Calculated properties

## rock-salt SrPo
r2SCAN results
theoretical largest gap near EF: 2.005 eV
theoretical gap between the highest occupied and lowest unoccupied levels: 2.005 eV

## orthorhombic Ca3MgO4 (Pmmm), neutral O vacancy (site 3 of 3), 32 atoms per supercell
PBE0 results
remark: doubtful
theoretical largest gap near EF: 3.056 eV

## rhombohedral ordered Ga0.375Al0.625P0.875As0.125 (R3m), Zn on the Ga site (site 1 of 3), 1 out of 9
HSE06 results
remark: doubtful: the k-mesh, or the interpolation on it, may be too coarse
theoretical largest gap near EF: 2.030 eV

## cubic Sr2AlNbO6 (Fm-3m)
HSE06 results
remark: doubtful: differences from other cells or methods may come from unequal k-meshes, smearings or other settings
theoretical largest gap near EF: 4.583 eV

## monoclinic MgPbSe2 (C2/m)
vdW-DF3-opt1 results
theoretical largest gap near EF: 0.708 eV
theoretical gap between the highest occupied and lowest unoccupied levels: 0.708 eV

## orthorhombic CaLu2O4 (Cmcm), Ag on the Ca site, 1 out of 4
r2SCAN results
theoretical largest gap near EF: 2.959 eV
theoretical gap between the highest occupied and lowest unoccupied levels: 0.407 eV

## tetragonal CoAl2S4 (I41/amd), P on the S site, 1 out of 16
r2SCAN results
remark: not the ground state; doubtful: the moment doesn't fit the electron count, so bands are partly filled on this k-mesh
theoretical largest gap near EF: 0.342 eV
theoretical gap between the highest occupied and lowest unoccupied levels: 0.000 eV

## orthorhombic K2ZnGe2O6 (C2221), Hg on the Zn site, 1 out of 4
r2SCAN+SOC results
theoretical largest gap near EF: 3.018 eV
theoretical gap between the highest occupied and lowest unoccupied levels: 3.018 eV

## orthorhombic SrAl2Te4 (Cccm)
r2SCAN+D3(BJ) results
theoretical largest gap near EF: 1.921 eV
theoretical gap between the highest occupied and lowest unoccupied levels: 1.921 eV

## wurtzite-derived ZnSiN2, Mn on the Zn site, 1 out of 8
HSE06 results
theoretical largest gap near EF: 4.006 eV
theoretical gap between the highest occupied and lowest unoccupied levels: 4.006 eV
cell spin magnetic moment: 5 Bohr magnetons
highest spin moment of any atom: 4.210 Bohr magnetons

## monoclinic ordered MnClBr0.5I0.5 (Cm), neutral Cl vacancy (site 1 of 2), 24 atoms per supercell
HSE06 results
remark: doubtful: the cell, or its vacuum, may be too small for this result
theoretical largest gap near EF: 1.769 eV
theoretical gap between the highest occupied and lowest unoccupied levels: 1.390 eV

## monoclinic ordered In0.125Ga0.875Se0.5S0.5 (Pm), As on the Se site (site 3 of 4), 1 out of 8
r2SCAN+D3(BJ) results
theoretical largest gap near EF: 1.249 eV
theoretical gap between the highest occupied and lowest unoccupied levels: 0.000 eV